First-principles data

hexagonal LiSr2CuP2 (P-6m2) by DFT (r2SCAN) → in-plane (ab) electron effective mass 0.74 mₑ, electron m* (∥ c) 8.6 mₑ
Zr7O11N2 (P1) by DFT (r2SCAN) → electron effective mass at 17° from [10−1] 6.0 mₑ, effective mass of electrons at an angle of 11° to the crystallographic b axis 8.2 mₑ, electron effective mass at 17° from [1−11] 11 mₑ